First-principles data

[r²SCAN] Pd6Zn2Si (P-62m, hexagonal): mean ε2 over 800–2500 nm (interband only, no Drude term) = 33
[HSE06] Ba(N3)2 (P2_1/m, monoclinic): computed bandgap energy = 5.09 eV
[r2SCAN+rVV10] CsCaAsS4 (P2_1/m, monoclinic): atomic volume = 27.9 Å^3/atom
[r2SCAN + SOC] InGaF6 (R-3, rhombohedral): valence-band spin-splitting energy = 0.00 meV, valence-band spin-splitting strength α_v = 0.00 eV Å, conduction-band spin splitting = 0.00 meV, coefficient α of the linear-in-k spin splitting in the conduction band = 0.00 eV Å
[r²SCAN] PdSnSb (F-43m, cubic): reflectivity (450 nm) = 60 %, reflectivity (550 nm) = 67 %, reflectivity (633 nm) = 66 %, reflectivity (650 nm) = 64 %
[r²SCAN] Ca3Ni7C2 (R-3m, rhombohedral): volume-normalized absorption cross section of a small nanosphere in water (400–700 nm) = 20 μm²/μm³, volume-normalized absorption cross section of a small nanosphere in water (700–1350 nm) = 5.6 μm²/μm³
[r2SCAN+rVV10] La3GaO (Pm-3m) (remark: metallic, and in good metals electrons carry most of the heat): r²SCAN Wiedemann-Franz electronic thermal conductivity κ_el at room temperature = 26 W/m-K, Pugh ratio (K/G) = 1.86, speed of sound (longitudinal) = 4.38 km/s, transverse wave speed c_T = 2.45 km/s, mean acoustic wave velocity = 2.73 km/s, θ_Debye = 278 K, κ_min = 0.61 W/m-K
[r²SCAN] NiIr2Zn (Cm, monoclinic): shortest Ni–Zn bond length = 2.54 Å, minimum Ir–Ir interatomic distance = 2.58 Å